First-principles data

Formula  Symmetry  Method  Result
LaCe2Sn3Bi6  C2/m  DFT (PBEsol)  mean distance from La to its 12 nearest neighbours 3.425 Å; mean distance from Ce to its 12 nearest neighbours 3.401 Å
La2CeSn3Bi6  C2/m  DFT (PBEsol)  mean distance from La to its 12 nearest neighbours 3.438 Å; mean distance from Ce to its 12 nearest neighbours 3.408 Å
La7YHf6  Amm2  r2SCAN meta-GGA  mean distance from La to its 12 nearest neighbours 3.614 Å